Compound  Method  Remark  Shortest adatom–Zn bond length at the saddle point of the hop with the lowest activation energy [Å]  Adatom height at the transition state of the easiest hop, relative to the clean surface's outermost atom [Å]  Bader charge at the transition state of the lowest-barrier hop [e]  Magnitude of the adatom's Hirshfeld magnetic moment (spin only) at the easiest hop's transition state [Bohr magnetons]
isolated Zn adatom on one pseudomorphic Zn layer grown on Cu(111)  r²SCAN+rVV10  the added element's arrangement is assumed  2.50  1.96  0.10  0.00